We ran r2SCAN on HSE06 geometries on the Fe<sub>Al</sub> defect in w-aluminum nitride (charge -1, spin 2, about Cs symmetry, nucleus: N with 3 Al at 1.84 Å and 1 Fe at 2.08 Å, 2.08 Å from the atom with the most spin) and found that its ¹⁴N NQCC is -0.30 MHz and its net unpaired spin inside the atomic Voronoi polyhedron is 0.070 electrons.